Simulation summary

revPBE+D3(BJ) predicts that a neutral Si-on-Se antisite in a sheet of HgSiCSe (under +1.5% of biaxial strain in its plane, 36-atom cell) has a density of states N(E) averaged over approximately E_F ± 0.4 eV of 0.289 states/eV per atom.
PBE+D3 gives tr6-calcium disilicide (remark: doubtful: it includes the strain energy of another functional's geometry) a formation energy per atom of -0.40 eV per atom. Experiment gives it a formation enthalpy of -151 kJ/mol (C12, 298 K).
DFT-LDA gives Si2CSn (I-42d) a C44 of 105.6 GPa, a Γ-point frequency of the computational cell's topmost phonon branch of 683.1 cm-1, a ν_VRH of 0.226, an isotropic aggregate V_P of 6.917 km/s, a shear sound speed (polycrystalline) of 4.118 km/s and a Debye temperature (elastic) of 536.2 K.
GGA-PBE predicts that orthorhombic LiNO2 (#44) has a mean atomic volume of 10.7 Å3/atom.
HSE06@PBE predicts that a neutral Te interstitial in WMoTe4 (P-3m1) (36-atom cell) has a calculated largest spacing between adjacent energy levels near the Fermi level of 0.827 eV and a calculated HOMO-LUMO energy gap ΔE_HL of 0.827 eV.
PBE+D3(BJ) predicts that a neutral S-on-Se antisite (site 3 of 4) in Mo4Se4TeS3 (Cm) (24-atom cell, from the pure elements) has a formation energy E_f of -0.50 eV.
GGA-PBEsol predicts that GeSi2C2Sn (I-4m2) has a mean atomic volume of 15.3 Å3/atom.
r²SCAN predicts that the (100) surface plane of monoclinic Sr4CuCoN4 (#12) (18.6 Å film) has a VBM depth below vacuum of 1.89 eV.
HSEsol gives an Al atom occupying a Zn lattice site (site 5 of 6) in trigonal Zn6S4SeTe (#156) (16.7% Al) (remark: doubtful) a M_tot per cell of 0.375 μ_B and a largest single-site spin moment (m_max) of 0.094 μ_B.
GGA-PBE predicts that a neutral Mo vacancy (site 2 of 2) in delta-MoN (P63mc) (32-atom cell) has a mean outward relaxation of the nearest neighbours around the defect of 0.002 angstrom and a largest displacement of a host atom of 0.125 angstrom.
HSE06@PBE gives the (10-10) surface plane of wurtzite magnesium telluride (12.0 Å film) a calculated band-gap energy of 3.19 eV. In the lab, bulk MgTe (β, wurtzite, P63mc) shows a band gap of 3.49 eV (direct).
r²SCAN predicts that monoclinic W2MoCrN4 (#8) has a density of states N(E) averaged over approximately E_F ± 0.4 eV of 0.449 states/eV per atom, a spin polarisation of the electronic states near the Fermi level of 21.84 % and a largest single-site spin moment (m_max) of 2.142 μ_B.
EAM (force field) predicts that the (110) surface of Au (Im-3m) (4.7 Å film) has an E_surf of 1.24 J/m2. In the lab, Au (Fm-3m) shows a mean surface energy of 1.41 J/m² (near melting point).
RPBE gives cubic KIn2Ga (#216) a calculated band-gap energy of 0.00 eV.
r²SCAN predicts that the (110) surface plane of CsCl-type VFe (6.0 Å film) (remark: doubtful) has a net magnetic moment μ of 0.16 μB/atom.
TPSS gives the (001) surface plane of orthorhombic Mg6SiSn2 (#71) (21.0 Å film) (remark: doubtful: it includes the strain energy of another functional's geometry) an E_surf of 0.65 J/m2.
GGA-PBE predicts that the (11-20) surface plane of WC-type molybdenum monocarbide (10.2 Å film) has a density of states N(E) averaged over approximately E_F ± 0.2 eV of 0.452 states/eV per atom.
SevenNet-l3i5 (machine-learned potential) gives CoNiGeSi (P21) a bulk modulus of 193 GPa.
r²SCAN predicts that tetragonal LaIrSi3 (#107) has a density of states N(E) averaged over approximately E_F ± 0.2 eV of 0.300 states/eV per atom.
AM05 predicts that the (001) surface of PtCuAl2 (P21) (4.8 Å film) has a density of states N(E) averaged over approximately E_F ± 0.2 eV of 0.347 states/eV per atom.
GGA-PBEsol predicts that CsBC7 (Amm2) has a bulk modulus of 99 GPa.
PBE+D3 gives the (11-20) surface of Sn2SiGe3 (P3m1) (8.4 Å film, hydrogen-capped) a CBM depth below vacuum of 3.28 eV.
DFT-LDA predicts that the (010) surface plane of monoclinic Ga3AlN4 (#8) (7.9 Å film) has a VBM depth below vacuum of 6.10 eV.
r²SCAN predicts that monoclinic Mo2Pt2SSe4Te3 (#6) has a density of states N(E) averaged over approximately E_F ± 0.4 eV of 0.455 states/eV per atom.